DFT-r2SCAN predicts that NaTl8 [P6/mmm] has a magnetic moment of 0.00 μB per atom.

DFT-PBEsol predicts that tetragonal Tl2Ba2CuO6 has a magnetic moment of 0.00 μB per atom.

r2SCAN+rVV10 gives ordered CsI1.5Br0.5 [C2/m] a magnetic moment of 0.00 μB per atom.

DFT-r2SCAN gives YbNiZnSi2 [I-4m2] a magnetic moment of 0.00 μB per atom.

DFT-r2SCAN gives K2BaMo2O8 [R-3m] a magnetic moment of 0.00 μB per atom.

DFT-r2SCAN gives MnBe3 [P6_3/mmc] a magnetic moment of 0.62 μB per atom.

DFT-r2SCAN gives MoAl11 [P-31m] a magnetic moment of 0.00 μB per atom.

DFT-r2SCAN predicts that LaNi4Sn2 [I4/mcm] has a magnetic moment of 0.00 μB per atom.

r2SCAN+rVV10 predicts that AgTe2 [P-3m1] has a magnetic moment of 0.00 μB per atom.

DFT-r2SCAN predicts that Rb3Nb3O6(BO3)2 [P31m] has a magnetic moment of 0.00 μB per atom.

DFT-HSE06 predicts that RbAlS2 [C2/c] has a magnetic moment of 0.00 μB per atom.

DFT-PBEsol predicts that NaTl2Bi [Fm-3m] has a magnetic moment of 0.00 μB per atom.

DFT-r2SCAN gives Ti5Ru4Cu4 [I4/mmm] a magnetic moment of 0.00 μB per atom.

DFT-r2SCAN predicts that TlBa2CuO4 [P4/mmm] has a magnetic moment of 0.00 μB per atom.

DFT-PBE predicts that Tl2BaTe2O8 [R-3m] has a magnetic moment of 0.00 μB per atom.

DFT-r2SCAN gives BaPtV2O8 [C2/m] a magnetic moment of 0.00 μB per atom.